Formula  Symmetry  Theory  E_f [eV atom⁻¹]
orthorhombic O4Sb2Zn  Pbcm, #57  r²SCAN+rVV10  -1.47